Calculated properties

| formula | method | remark | Δ_rE for separately adsorbed species [eV] |
|---|---|---|---|
| the reaction Rh(EtCp)(CO)2* → Rh(EtCp)(CO)* + CO* on Rh(111) | rev-vdW-DF2 | this method puts whole depositions too far uphill | -0.55 |